crystal  system  functional  remark  result
gas-phase reaction MoCl5 + Si(OH)2(OSiH3)2 → Mo(OSi(OH)(OSiH3)2)Cl4 + HCl  second reactant: a molecular model of a geminal silanol; surface modeled: silica  ωB97X-D3(BJ)  -  distance between the Mo and Cl atoms of the reacting bond in the first reactant 2.28 Å; first-reactant Mayer bond order for the Mo–Cl bond that undergoes reaction 1.13; Hirshfeld atomic charge on molybdenum in reactant 1 0.65 e; H–O bond length (reacting bond, second reactant) 0.96 Å; H-O Mayer BO (reacting bond, reactant 2) 0.93
bare TiN(100)  (cyclopentadienyl)indium adsorbed, 1.16 nm² cell  transition-state theory on rev-vdW-DF2//r²SCAN+rVV10  not checked against measurements; its electronic state is in doubt  Arrhenius Ea for molecular desorption at 250 °C 0.56 eV; log10 of the first-order rate constant for molecular desorption in s⁻¹ at 150 °C 9.4; log10 of the first-order rate constant for molecular desorption in s⁻¹ at 250 °C 10.7; log10 of the first-order rate constant for molecular desorption in s⁻¹ at 350 °C 11.5; log10 of the first-order rate constant for molecular desorption in s⁻¹ at 450 °C 12.1
InP  In-site Ir (Ir_In)  HSE06  spin-orbit coupling matters here, and is left out; less sure for a partly filled d or f shell; a charge may not be stable  double donor level (+1/+2) above Ev 0.26 eV; double donor level (+1/+2) below Ec 1.16 eV
melt-quenched amorphous InGaZnO4 (quench rate 3 K/ps)  Ga atom (bonded to 4 O; 3.89 Å from the defect) at interstitial H (charge -1; as H on metal; nearest metals Zn at 1.5 Å, Ga at 2.5 Å, Ga at 2.7 Å, In at 2.9 Å and Ga at 3.0 Å)  LAK on r²SCAN geometries  such values missed their lab check; a learned potential made the glass; usually not the lowest form at this charge; includes a lasting rearrangement of the glass  C_Q (e²qQ/h) of ⁷¹Ga -17.4 MHz